Computed values

When zinc-blende SeZn (space group F-43m) is calculated with r²SCAN, the volumetric mass density is 5.266 g/cm3, the average nearest-neighbor distance is 2.454 Å, the lattice parameter along the a axis is 5.668 Å and the average Se-site bond length (4 nearest neighbors) is 2.454 Å. Experimentally, SeZn (F-43m) has a density of 5.27 g/cm³ (Irtran 4) and a = 5.667 Å (cubic).
We ran GGA-PBE on tetragonal CIn2KSb (space group P4mm) (remark: without LO-TO splitting) and found that its highest phonon wavenumber at q = 0 (without LO–TO splitting) is 329 cm⁻¹.
We ran GGA-PBEsol on orthorhombic Al2AsGa3Sb4 (space group Imm2) (+2.25% shear strain between [100] and [001]) and found that its total energy per atom referenced to zero strain is 1.723 meV atom⁻¹ and its τ is 0.888 GPa.
When Si3C2Ge (space group Imm2) is calculated with GGA-PBEsol, the longest C–X distance (X = first-shell neighbor) is 1.929 Å.
We ran GGA-PBEsol on hexagonal intermetallic CaMg14Zr (space group P-6m2) and found that its mean atomic volume is 23.3 A^3/atom.
We ran rSCAN on cubic O3SrTi (+1% uniaxial strain along [110]) and found that its total energy per atom referenced to zero strain is 0.953 meV atom⁻¹ and its axial stress under uniaxial loading (tensile positive) is 2.970 GPa.
When a 2D sheet of HfSSe (+2.4% biaxial strain in its plane) is calculated with r²SCAN, the average nearest-neighbor distance is 2.602 Å, the geometric thickness (center to center of the outermost atoms) is 3.112 Å, the min. Se–1NN distance is 2.682 Å and the longest Se–X distance (X = first-shell neighbor) is 2.689 Å.
When Cd2TeSe (space group P-4m2) (-1.2% biaxial strain in the (110) plane) is calculated with r²SCAN, the electron effective mass is 0.09 m₀.